First-principles data

Calculations on a Ti atom (in C8H20N2Ti; bonded to 2 N, and to 2 O of the surface) of the adsorbed product of the step O-H* + O-Ti(NEt2)3* → (O)2Ti(NEt2)2* + HNEt2 (earlier: Ti(NEt2)4 binds at O-H and loses NEt2 as HNEt2) on TiO2(001) (anatase, hydroxylated, terminal OH at 4.7 nm⁻²) (adsorbate coverage of 0.78 per nm²) with r2SCAN+rVV10 (remark: the real surface's full reconstruction is left out; the product may have lower forms) yield a length of the shortest titanium–nitrogen bond of 1.88 Å, a longest Ti-N bond distance of 1.96 Å, an adsorbate–surface Ti–O bond length of 1.81 Å and a vertical distance above the highest heavy atom of the adsorbate-free surface of 1.1 Å. Calculations on a surface Ti atom (bonded to 5 N, and to C of the adsorbate; level with the adsorbate-free surface's top heavy atom) beside the adsorbed product of the step CoCp(CO)2 → Co(C5H5)(CO)* + CO* on clean (100)-oriented TiN surface (adsorbate coverage of 0.86 per nm²) with r2SCAN+rVV10 (remark: the product may have lower forms) yield a length of the shortest titanium–nitrogen bond of 2.12 Å, a longest Ti-N bond distance of 2.14 Å and a Ti–C(ads) bond length of 2.19 Å.